Calculated properties

In vacancy close to the In0.5Ga0.5As(110)/Al2O3 interface, distance 2.6 Å into In0.5Ga0.5As from interface 2, (110) lower face of In0.5Ga0.5As meeting Al2O3, site coordinated by 4 As / r²SCAN (remark: one site in one model; one charge is only metastable; includes a wider rearrangement of the stack; the carrier is trapped on other atoms nearby; the defect moves or rebonds away from this site; not converged with the cell's size; a charge may be bound only by the small cell; an unsure charge correction; the same calculation in HSE06 missed its lab check) / energy of the -2/-3 transition level relative to the valence-band edge of In0.5Ga0.5As: 0.37 eV